DFT results

BaGeP2 (I-42d); PBEsol; min. optical phonon freq. at Γ (imag. as negative) 68.90 cm^-1
CaIr$_{2}$SiGe (P4/nmm); PBEsol; min. optical phonon freq. at Γ (imag. as negative) 57.75 cm^-1
hexagonal Ti₂PtAgAl₂ (No. 187); PBEsol; min. optical phonon freq. at Γ (imag. as negative) 79.33 cm^-1
Y$_{5}$AsSb$_{4}$ (I4/mmm); PBEsol; min. optical phonon freq. at Γ (imag. as negative) 38.17 cm^-1
ScAu$_{2}$Zn$_{2}$Ga (P$\bar{3}$m1); PBEsol; min. optical phonon freq. at Γ (imag. as negative) 55.58 cm^-1
Fe$_{7}$Ni$_{2}$ (P$\bar{3}$m1); PET-OMat-S (machine-learned potential); min. optical phonon freq. at Γ (imag. as negative) 119.2 cm^-1
TiMn2Sb (Fm-3m); r2SCAN (remark: doubtful); min. optical phonon freq. at Γ (imag. as negative) 158.6 cm^-1
InSbSe3 (Cmc21); rVV10; min. optical phonon freq. at Γ (imag. as negative) 27.15 cm^-1